First-principles data

GGA-PBEsol predicts that TiPtSi (F-43m, No. 216) has a birefringence (ne − no) of 0.000. GGA-PBEsol gives zinc-blende BP (F-43m) a birefringence (ne − no) of 0.000. GGA-PBEsol predicts that cubic spinel zinc indate has a birefringence (ne − no) of 0.000. GGA-PBE gives half-Heusler TiCoAs (F-43m) a birefringence (ne − no) of 0.000. GGA-PBE predicts that Rb2AgInCl6 double perovskite has a birefringence (ne − no) of 0.000. GGA-PBEsol gives ordered LiZnAs0.75P0.25 (P-43m, No. 215) a birefringence (ne − no) of 0.000. GGA-PBEsol predicts that ordered CdSe0.25S0.75 (P-43m, No. 215) has a birefringence (ne − no) of 0.000. GGA-PBEsol predicts that LiCaH3 (Pm-3m, No. 221) has a birefringence (ne − no) of 0.000. GGA-PBEsol predicts that SrMg3Se4 (Pm-3m, No. 221) has a birefringence (ne − no) of 0.000. LDA gives ordered AlAs0.25P0.75 (P-43m, No. 215) a birefringence (ne − no) of 0.000. GGA-PBEsol predicts that Cu3AgI4 (P-43m, No. 215) has a birefringence (ne − no) of 0.000. GGA-PBEsol gives Ca3MgSe4 (Pm-3m, No. 221) a birefringence (ne − no) of 0.000.